Simulation summary

ωB97M-V//ωB97X-D3(BJ) run on gaseous B(CF3)3, name: tris(trifluoromethyl)borane finished: F 2p character of the vertically ionized orbital = 55 %, B 2p character of the vertically ionized orbital = 21 %, C 2p character of the vertically ionized orbital = 15 %, C 2s character of the vertically ionized orbital = 5 %, hole-orbital weight outside the occupied free-atom shells (vertical ionization) = 4 %, rms radius of the orbital vacated by ionization without geometry relaxation = 2.0 Å
PBEsol + Boltzmann transport run on fluorite CoSi2(110) with a flat, clean surface, primitive surface mesh (remark: the same calculation in r2SCAN missed its lab check on pure metals; the bare face reconstructs in a wider cell) finished: diffuse scattering fraction 1 - p (0 for specular scattering) = 0.262, excess resistivity × film thickness per surface, thick-film limit, mean over current directions = 4.44 μΩ cm nm, dρ/d(1/t) per surface in the thick-film limit, J ∥ [1-10] = 1.02 μΩ cm nm, dρ/d(1/t) per surface in the thick-film limit, J ∥ [001] = 7.82 μΩ cm nm, diffuse fraction (1 − p) for the unrelaxed atomic positions, 0 for mirror-like reflection = 0.235, slope of film resistivity versus inverse thickness per surface, thick-film limit, if surface scattering were fully diffuse = 16.96 μΩ cm nm
r²SCAN run on wurtzite AlN with Ca on 8.33% of the cation sites and Ge on 8.33% of the cation sites, stress-free, one quasi-random Al40Ca4Ge4N48 cell, uniform polarization reversal through the layered hexagonal structure (remark: the same calculation in r2SCAN+rVV10 missed its lab check; real films switch at far lower fields) finished: intrinsic Ec from the steepest slope of the path (forward) = 34.5 MV/cm, backward-switching intrinsic Ec, from the steepest gradient of the energy–polarization path = 34.0 MV/cm
LAK on r²SCAN geometries run on amorphous InGaZnO_x (In/Ga/Zn molar ratio 4/1/1), O atom (bonded to 4 In at 2.13 to 2.47 Å), quenched structure 4, no defects (remark: such values missed their lab check; a learned potential made the glass) finished: C_Q(¹⁷O) = 1.69 MHz
r²SCAN+rVV10//rev-vdW-DF2 run on the reaction Ni(CH2CHCH2)* → Ni(CH2CHCH)* + H* on Al/Ni-terminated NiAl(110) precovered with 12.8 Al per nm², 0.94 nm² cell (remark: the same calculation in rev-vdW-DF2 missed its lab check on clean surfaces' barriers; the barrier may be too high, as the path starts above the reactants' lowest state; the surface itself rearranges; the barrier may be too low, as DFT didn't follow the whole path) finished: transition-state energy relative to the adsorbed reactant = 1.88 eV, activation energy of the reverse reaction from the separately adsorbed products = 1.26 eV
scalar-relativistic LDA run on pair of neutral O and In atoms in vacuum, lowest-energy electronic solution found, head-on encounter, energy as ECM (remark: not checked against measurements) finished: r_min at 1 eV = 1.431 Å, r_min at 3 eV = 1.386 Å, r_min at 10 eV = 1.280 Å, r_min at 30 eV = 1.120 Å, r_min at 100 eV = 0.885 Å, r_min at 300 eV = 0.668 Å
transition-state theory on r²SCAN+rVV10 run on bare molybdenum(110), reaction Hf(NMe2)4 → C8H23HfN4* + H* (by C-H scission; Hf(NMe2)4 = tetrakis(dimethylamido)hafnium) at a full inhibitor layer of ethanol (bound by EtOH → C2H5O* + ½ H2; 5.9 per nm²), less one molecule per cell,, 1.54 nm² supercell, gas pressure 10 Pa (remark: not checked against measurements; assumes that the H is carried off; the reference layer relaxed to a lower form; with estimated vibrations) finished: log10(net TOF / s⁻¹) at 150 °C, without competing reactions = -10.0, log10(net TOF / s⁻¹) at 250 °C, without competing reactions = -9.3, log10(net TOF / s⁻¹) at 350 °C, without competing reactions = -8.8
PBE0-D3(BJ) on r²SCAN+rVV10 geometries run on amorphous GeSe2, reaction Se-Se + HF → Se-F + H-Se of one molecule with one Se-Se bond, lowest found in a search over such bonds (remark: barely checked against measurements; a learned potential made the glass; probably about 0.2 eV too low, to judge by coupled cluster on molecules) finished: reaction barrier measured from the free molecule and the empty glass = 1.11 eV
PBE0-D3(BJ) run on gas-phase reaction BMe2(NEt2) → BMe2(NHEt) + C2H4 finished: absolute wavenumber of the transition state's imaginary normal mode = 1020 cm^-1, C···H separation in the TS structure for the bond undergoing scission = 1.784 Å, N···C separation in the TS structure for the bond undergoing scission = 1.693 Å, TS N-H bond distance (bond being made) = 1.114 Å
transition-state theory on r²SCAN+rVV10 run on model Ru native oxide: disordered RuO2 overlayer on Ru(0001), 3.8 OH per nm², reaction HfCl4 → HfCl3* + Cl* at a full inhibitor layer of aniline (bound by aniline + OH* → C6H6N* + H2O; 3.8 per nm²), 1.57 nm² supercell, gas pressure 10 Pa (remark: not checked against measurements; from a constrained structure, not a true saddle; one patch of a glass that a learned potential made; the top may be a constrained point on the way into the layer; with estimated vibrations) finished: log10(ν / s⁻¹) of the reaction out of the adsorbed state at 250 °C = 13.5, log k (base 10, k in s⁻¹) for the surface reaction from the adsorbed state at 250 °C = 2.9
r²SCAN run on α-quartz SiO2 [P3221], F on O's site next to P on Si's site, charge 0, C1 symmetry, atom: the defect's F, with 1 Si as neighbours finished: maximum eigenvalue of the atom's 3×3 on-site Hessian block (all other atoms frozen) = 37.1 eV/Å², on-site IFC (intermediate axis, other atoms fixed) = 3.94 eV/Å², on-site force constant along the softest direction (all other atoms fixed) = 3.51 eV/Å²
harmonic transition-state theory on rev-vdW-DF2 run on decomposition of chemisorbed or physisorbed AlFI3 to surface-bound AlI3 and F on Al/Ir-terminated IrAl(110) (remark: this method missed its lab check on barriers; the barrier may be far too high, as the path may not begin at the reactant's lowest pose; only an estimate, as no saddle converged) finished: lg(k_rev/s⁻¹) at 300 °C, site-normalised, unit coverages = 4.5
DD-PBE0 run on O interstitial in amorphous In-Zn-O (In:Zn = 1:5), at a site where it rests at charge 0 as a peroxide ion, with O bonded to Zn at 1.99 Å, Zn at 2.01 Å, Zn at 2.30 Å, and O bonded to Zn at 1.96 Å, Zn at 2.05 Å, Fermi level at the conduction band minimum, against ½O2 (remark: a learned potential made the glass; not checked against measurements, and a related check on crystals missed; a single hole may be bound too weakly; one site in one model) finished: energy of formation for charge state -1 = 0.70 eV
B2GP-PLYP-D3(BJ)//ωB97X-D3(BJ) run on dissociative electron attachment to gas-phase GaCl2Br yielding Br⁻ and GaCl2 (remark: not checked against measurements) finished: 0 K thermochemical limit for the reaction = 0.32 eV
scalar-relativistic CCSD(T) run on pair of neutral In and Te atoms in vacuum, lowest-energy electronic solution found, vs. two non-interacting atoms (remark: not checked against measurements) finished: interaction energy at a separation of 1.5 Å = 33.09 eV, interaction energy at a separation of 1.6 Å = 21.33 eV, interaction energy at a separation of 1.8 Å = 7.906 eV, interaction energy at a separation of 2 Å = 1.625 eV, interaction energy at a separation of 2.2 Å = -1.172 eV, interaction energy at a separation of 2.4 Å = -2.235 eV
r²SCAN+rVV10 run on B3-type AlN with Nd at 33.3% cation-site occupancy, stress-free, Al32Nd16N48 SQS supercell, one configuration (remark: not checked against measurements) finished: lattice constant a = 4.708 Å
LC-ωPBE-D3(BJ)/SMD//B3LYP-D4 with no outer waters run on the aqueous conversion of [In(NH3)(OH)(H2O)4]²⁺ (octahedral, singlet) to [In(NH3)(OH)(H2O)5]²⁺ (pentagonal bipyramidal, singlet), balanced by liquid water (remark: not checked against measurements) finished: ΔG° at 25 °C = 19.3 kJ mol⁻¹
transition-state theory on r²SCAN+rVV10 run on clean (001) surface of C54-type TiSi2, reaction AcOH → OAc* + H* (by O-H scission, with further changes of bonds; AcOH = acetic acid), 1.57 nm² supercell, gas pressure 10 Pa (remark: this method missed its lab check on sticking probabilities; includes a rearrangement of the surface; other bonds change too; the slab has a lower form) finished: Arrhenius parameter Ea for the rate constant from the adsorbed state at 250 °C = 0.72 eV, log10(ν / s⁻¹) of the reaction out of the adsorbed state at 250 °C = 13.0, log k (base 10, k in s⁻¹) for the surface reaction from the adsorbed state at 250 °C = 6.1
optB88-vdW//rev-vdW-DF2 run on the reaction cyclo[CH2CH2CH2CHCH2CH2CHCH]* → cod* + H* on Ru(0001), cod: 1,5-cyclooctadiene (remark: the same calculation in rev-vdW-DF2 missed its lab check) finished: transition-state energy relative to the adsorbed reactant = 0.60 eV
PBE0-D3(BJ) run on gaseous [ZnEtCl]2 finished: Zn-C bond distance, center to ligand = 1.944 Å, shortest Zn-Cl distance, centre to ligand = 2.291 Å, longest Zn–Cl coordination distance at the Zn center = 2.351 Å, IAO atomic charge at the Zn centre = 1.24 e, net atomic charge of the central zinc atom by Bader partitioning = 0.96 e, d(M···M), M = central atom = 3.231 Å
LC-ωPBE-D3(BJ)/SMD//B3LYP-D4 with no outer waters run on aqueous conversion of [Ta(C2H4O2)(OH)3(H2O)] (distorted octahedral, singlet, ligand bound by 2 alcohol O) to [Ta(C2H5O2)(OH)4(H2O)] (octahedral, singlet, ligand bound by 1 alcohol O, protonated at alcohol O), balanced by liquid water; ligand, in any protonation state: ethylene glycol (remark: not checked against measurements) finished: ΔG° at 25 °C = 17.4 kJ mol⁻¹
HSE run on ZnO, arsenic on the zinc site, charge +2, spin 1/2, about C3v symmetry, nucleus: Zn with 4 O at 1.96 to 1.99 Å, 5.63 Å from the atom with the most spin, mean of 3 alike (remark: this charge is never the stable one) finished: integrated spin magnetization in the atom's Voronoi volume = 0.001 electrons
r²SCAN-D4//ωB97X-D3(BJ) run on gas-phase addition of CH3OH to WOCl4 to form W(CH3O)(OH)Cl4 (remark: not checked against measurements) finished: ΔrH(298 K) = -50.9 kJ mol⁻¹
ωB97M-V//r²SCAN+rVV10 run on clean (0001) surface of the α polymorph of Al2O3, reaction Hf(NEtMe)4 → Hf(NEtMe)3* + NEtMe* (dissociative adsorption), cell cross-section 1.37 nm² parallel to the surface (remark: r2SCAN+rVV10 missed its lab check on barriers; the saddle may be that of another motion) finished: energy barrier measured from the adsorbed state = 0.59 eV, transition state energy with respect to the isolated reactants = -5.99 eV, activation energy of the reverse reaction = 0.07 eV
r²SCAN+rVV10 run on GaN (wurtzite), Sc content 50% of cation sites, (0001) thin film, in-plane biaxial strain -1%, one Ga24Sc24N48 quasirandom supercell, homogeneous ferroelectric switching along the path through the planar h-BN-like configuration finished: VTS per cation = 23.12 Å^3, c/a (TS) = 1.421, theoretical energy gap (at the transition state) = 1.83 eV
HSE06 on r²SCAN+rVV10 geometries run on 5-layer stack of MoS2 in AbA CaC AbA BcB CbC stacking, stacking order: bottom → top, anions: uppercase (remark: not checked against measurements) finished: vacuum-aligned CBM at K (top-side vacuum reference) = -4.321 eV, layer-projected weight of the conduction band minimum (CBM) on layer 1 from the bottom = 0.00 %, layer-projected weight of the conduction band minimum (CBM) on layer 2 from the bottom = 100 %, layer-projected weight of the conduction band minimum (CBM) on layer 3 from the bottom = 0.00 %, layer-projected weight of the conduction band minimum (CBM) on layer 4 from the bottom = 0.00 %, layer-projected weight of the conduction band minimum (CBM) on layer 5 from the bottom = 0.00 %
rev-vdW-DF2 run on Ni_2 on single-layer WSe2, most stable structure located, not reacted with the substrate (remark: the same calculation in r2SCAN+rVV10 missed its lab check; an atom lies within the surface; the program warned about an electronic state; the flat form isn't level) finished: cohesive energy per atom of the adsorbed cluster, including its bonding to the surface, vs. free atoms (positive = bound) = 2.79 eV
PBEsol ΔSCF on r²SCAN+rVV10 geometries run on clean (111) surface of copper, B atom (bonded to 3 H, and to 3 Cu of the surface) of intact adsorbed BH3, 1.14 nm⁻² coverage (remark: its lab check passed, but had no case like this) finished: BE(B 1s) relative to the Fermi edge with single-line experimental calibration = 188.11 eV
scalar-relativistic ωB97M-V run on pair of neutral N and Xe atoms in vacuum, vs. Ecm, classical scattering on the repulsive part of V(r), lowest state found (remark: not checked against measurements) finished: diffusion cross section at 100 eV = 3.20 Å², diffusion cross section at 300 eV = 1.85 Å², diffusion cross section at 1000 eV = 0.874 Å², diffusion cross section at 3000 eV = 0.388 Å²
ωB97M-V//ωB97X-D3(BJ) run on gas-phase negative ion formation via e⁻ + ZrClI → ZrI⁻ + Cl (remark: not checked against measurements) finished: 0 K thermochemical limit for the reaction = 4.07 eV
DFT-LDA run on Nd-doped anatase TiO2 with 2 Nd substituting for Ti and 1 oxygen vacancy per 16 formula units, most stable configuration found, fully relaxed cell (remark: the same calculation in r2SCAN+rVV10 missed its lab check; the rutile cell is partly reconstructed; the rutile cell can't hold a distortion that may lower it; these methods wrongly put other TiO2 phases below rutile) finished: relative energy (rutile = 0) = -28.9 meV per formula unit
optB88-vdW//r²SCAN+rVV10 run on TiN (100), bare, reaction RuO4 → RuO3* + O* at a full inhibitor layer of benzenethiol (bound by PhSH → C6H5S* + ½ H2; 2.8 per nm²), less one molecule per cell,, cell footprint 1.78 nm² (remark: not checked against measurements; from a constrained structure, not a true saddle; the inhibitors move aside, over an unknown barrier) finished: TS energy relative to separated reactants = -6.61 eV, ETS(inhibited) − ETS(uninhibited), each at its best site = -0.54 eV